When Au substituting for Ag in Y2AgSn in P4/mmm (1 out of 8) is calculated with DFT (r2SCAN), the substitution energy E_sub is -0.95 eV. We ran PET-MAD-S 1.6 (machine-learned potential) on Ge substituting for Si in La3FeAl3Si2 in P31m (1 out of 6) and found that its substitution energy E_sub is -0.38 eV. We ran r2SCAN+rVV10 on Pt substituting for Ni (site 1 of 2) in Ni3Al2 in Fdd2 (1 out of 18) and found that its substitution energy E_sub is -0.61 eV. We ran optB88-vdW on Sc substituting for Ca (12-fold site) in Ca2AsH in Cmcm (1 out of 16) (remark: doubtful: it includes the strain energy of another functional's geometry) and found that its substitution energy E_sub is 0.62 eV. We ran DFT-PBEsol on Zn substituting for Al (site 4 of 6) in Al3AsSb2 in Pm (1 in 12) and found that its substitution energy E_sub is 0.68 eV. We ran DFT (r2SCAN) on Cu substituting for Fe in FeIr7 in I4/mmm (1 out of 4) (remark: doubtful: it includes the strain energy of another functional's geometry) and found that its substitution energy E_sub is 0.80 eV. When C substituting for N in ZnN2F2 in C2/m (1 out of 14) is calculated with rev-vdW-DF2 (remark: doubtful: it includes the strain energy of another functional's geometry), the substitution energy E_sub is 4.43 eV. We ran DFT (r2SCAN) on K substituting for Rb in RbPO3 in P2_1/c (1 out of 8) (remark: doubtful: the cell isn't fully relaxed) and found that its substitution energy E_sub is 0.03 eV. We ran PET-OMAD-S (machine-learned potential) on Cd substituting for Y in AlB2-type YB2 in P6/mmm (1 out of 8) and found that its substitution energy E_sub is 3.10 eV. When As substituting for N in Ti4N in Cmmm (1 in 6) is calculated with DFT-PBEsol, the substitution energy E_sub is 4.51 eV. We ran DFT-PBEsol on In substituting for Sn (site 6 of 7) in Sn7Ge2Si5 in Imm2 (1 out of 14) (remark: doubtful: it relaxed to a cell whose proportions differ from the given one's by over 8%) and found that its substitution energy E_sub is 0.12 eV. We ran PET-OMat-S (machine-learned potential) on P substituting for S (next to 2 Cr, 1 Ga and 1 Ti) in Ti2Cr2GaS8 in Imm2 (1 in 16) and found that its substitution energy E_sub is 1.11 eV. When Ge substituting for Al in Ta2Co2Al in P4/mbm (1 out of 6) is calculated with DFT-PBEsol, the substitution energy E_sub is 0.38 eV. We ran WC on La substituting for Sr in SrAg2S2 in Fddd (1 out of 6) (remark: doubtful: it includes the strain energy of another functional's geometry) and found that its substitution energy E_sub is 0.18 eV. We ran DFT (LDA) on Br substituting for Te (next to 3 Ca, 1 La and 2 Y) in Ca4LaY3Te8 in R-3m (1 in 16) (remark: doubtful: it includes the strain energy of another functional's geometry) and found that its substitution energy E_sub is 0.23 eV. We ran r2SCAN+D3(BJ)-ATM on N substituting for O (site 2 of 4) in Ti3SnO8 in P2 (1 out of 32) (remark: doubtful: it includes the strain energy of another functional's geometry) and found that its substitution energy E_sub is 5.08 eV. We ran r2SCAN+D3(BJ) on P substituting for Se in CdI2-type SnSe2 (1 out of 18) and found that its substitution energy E_sub is 2.05 eV. When In substituting for Zr (15-fold site) in Mn5Si3-type Zr5Si3 in P63/mcm (1 in 20) is calculated with SOGGA11 (remark: doubtful: it includes the strain energy of another functional's geometry), the substitution energy E_sub is 1.67 eV. We ran DFT-PBEsol on Ta substituting for Ti in Ti2NbMn3 in P4/mmm (1 out of 8) and found that its substitution energy E_sub is -0.08 eV. When Au substituting for Ni (site 3 of 3) in Co3Ni5 in Cmmm (1 out of 20) is calculated with DFT (r2SCAN) (remark: doubtful: it includes the strain energy of another functional's geometry), the substitution energy E_sub is 0.81 eV. We ran DFT (r2SCAN) on Si substituting for P (site 2 of 3) in Ga4NP3 in R3m (1 out of 12) and found that its substitution energy E_sub is 1.96 eV. When Sn substituting for As in Pd2AsTe in P2_1/c (1 out of 8) is calculated with SevenNet-l3i5 (machine-learned potential) (remark: doubtful: it relaxed to a cell whose proportions differ from the given one's by over 8%), the substitution energy E_sub is -0.40 eV. We ran r2SCAN+rVV10 on Sb substituting for C in 3R beta-CuCNS in R3m (1 out of 8) (remark: doubtful: it includes the strain energy of another functional's geometry) and found that its substitution energy E_sub is 2.32 eV. When In substituting for Si in B2 RuSi (1 out of 16) is calculated with SOGGA (remark: doubtful: it includes the strain energy of another functional's geometry), the substitution energy E_sub is 2.32 eV.